formula & space group & system & method & remark & result \\
\hline
restructured form of amorphous InGaZnO$_4$ with OH, subsequently with OH swapped for Br at 5.2/nm² & - & recoil ejection of GaBr from the surface, kick along the outward normal to the group GaBr as a whole with ligands that it shared with its neighbours, which has 4 Ga-O and 1 Br-In bonds to the surface and whose Ga lies 2.33 Å below the highest atom, 1.16 nm² cell at 0 K, one trajectory after a recoil of 16.91 eV, the departing fragment being the kicked atoms with any ligands that hung on them, less any that have broken away & r2SCAN molecular dynamics & a learned potential made the glass & normal kinetic energy of the departing fragment at 11.8 fs 14.85 eV; normal kinetic energy of the departing fragment at 23.8 fs 12.18 eV; normal kinetic energy of the departing fragment at 37.3 fs 10.06 eV; normal kinetic energy of the departing fragment at 50.8 fs 9.08 eV; normal kinetic energy of the departing fragment at 65.8 fs 9.27 eV; normal kinetic energy of the departing fragment at 80.8 fs 7.10 eV \\
wurtzite AlN & P6$_3$mc & nearest-neighbor H$_{i}$–Ti$_{Al}$ pair, charge +1, spin 1/2, about Cs symmetry, nucleus: Al with 4 N at 1.89 to 1.90 Å, 3.2 Å from the atom with the most spin, mean of 2 alike & r2SCAN on HSE06 geometries & this charge is never the stable one & e²qQ/h of ²⁷Al 1.39 MHz; site spin magnetisation (Voronoi-cell integration) 0.004 electrons \\
aqueous cleavage of the Si-H bond of SiH(NH2)2-H (a cluster model of hydrogen-rich nitride or polysilazane) by F⁻ & - & associative attack at 1 molar etchant, with 3 more water molecules included explicitly & DLPNO-CCSD(T)/CBS//B3LYP-D4 plus ωB97M-V/SMD solvation & this method missed its lab check & Gibbs free energy of association of the separated reactants into the reactant complex at 25 °C 35.0 kJ/mol; Gibbs energy change at 25 °C on going from the separated reactants to transition state 1 (Si-O formation accompanied by 2 H transfers) 95.0 kJ/mol; Gibbs free energy of the first intermediate (adduct) relative to the separated reactants at 25 °C 11.6 kJ/mol; relative free energy of TS2 at 25 °C (Si-F bond formation, separated reactants taken as zero) 69.3 kJ/mol; Gibbs free energy change from the separated reactants to the second intermediate, an adduct, at 25 °C 38.7 kJ/mol; free energy of the third transition state (Si-H bond breaking) with respect to the isolated reactants at 25 °C 91.7 kJ/mol \\
CoCl2 adsorbed on Co/Si-terminated CoSi(100) precovered with 8.5 Cl per nm² & - & 1.17 nm² cell & RPBE//rev-vdW-DF2 & the same calculation in rev-vdW-DF2 missed its lab check on clean surfaces; the surface itself rearranges; the layer rearranges into a higher form than its reference, and a lower one may exist; an adsorbed state may be short-lived & adsorption energy, with more negative values meaning stronger binding 1.01 eV; ΔΔE_ads vs. clean surface (positive = weaker binding) 3.62 eV \\
tetragonal (P42/nmc) HfO2 with Nd on 6.25% of the cation sites and compensating vacancies on 1.56% of the O sites & - & clamped to the polar phase's (001) plane at 0% biaxial strain, in its own lowest orientation, one quasi-random Hf30Nd2O63 cell & r2SCAN+rVV10 & the tetragonal cell is distorted, and is tetragonal only on average & average transverse effective charge Z*$_T$ of Nd 4.14 e; average transverse effective charge Z*$_T$ of Hf 5.20 e; average transverse effective charge Z*$_T$ of O -2.61 e \\
Si$_{0.5}$Ge$_{0.5}$(100)(2×1) with two H per dimer (one on each atom) & - & etch step (*Ge)2(*SiH)Ge• + HBr(g) → (*Ge)2(*SiH)GeBr + H(g) (the dangling bond taking Br from HBr), supercell cross-section 1.22 nm² & HSE06-D3(BJ)//r2SCAN+rVV10 with a CCSD(T) cluster correction & this method missed its lab check on barriers; a lower path may exist; no saddle was found; one random arrangement of the alloy; semilocal DFT tends to lower or remove radicals' barriers & ΔE‡ relative to the adsorbed reactants 0.75 eV \\
amorphous Ga2O3 & - & Ga atom (with a share of the trapped electrons; neighbours O at 1.85, 1.87 and 1.90 Å; nearest metal Ga at 2.44 Å; 3.36 Å from the defect) at interstitial H (charge -1; as a hydroxyl; nearest metals Ga at 2.4 Å, Ga at 2.6 Å, Ga at 3.0 Å, Ga at 3.4 Å and Ga at 3.4 Å) & LAK on r2SCAN geometries & such values missed their lab check; a learned potential made the glass; metals trap two of the electrons; includes a lasting rearrangement of the glass & C_Q(⁷¹Ga) -24.1 MHz; asymmetry parameter of the nuclear quadrupole interaction 0.63 \\
amorphous HfO2 with 6.7 F per nm² & - & ligand transfer F* + SiCl3(CH3) → Cl* + SiFCl2(CH3), which hands Cl to a top Hf atom (originally bonded to 5 F and 1 O), 1.19 nm² cell & ωB97M-V//r2SCAN+rVV10 & r2SCAN+rVV10 missed its lab check on barriers; one patch of a glass that a learned potential made; the barrier may be largely the molecule's release from another site; the surface is metastable, as it has a lower form & intrinsic barrier from the adsorbed state 0.85 eV; relative energy of the transition state, with the separated reactants as zero 0.05 eV; transition-state energy relative to the adsorbed products 0.88 eV; overall energy barrier, desorption included (largest energy rise from any state to any later state) 0.85 eV \\